First-principles data

## solid Ga2(C2H6NO)2(Et)4 (C2H6NO has SMILES NCC[O-]), molecular crystal, space group P21/c, Z = 2 in the primitive cell, hypothetical structure based on the Al analogue
rev-vdW-DF2 results
average length of the Ga–O bonds: 2.038 Å
average length of the Ga–C bonds: 2.001 Å
average length of the Ga–N bonds: 2.313 Å
shortest intermolecular C···H distance: 2.51 Å
shortest intermolecular H···H distance: 2.14 Å
shortest intermolecular N···C distance: 3.46 Å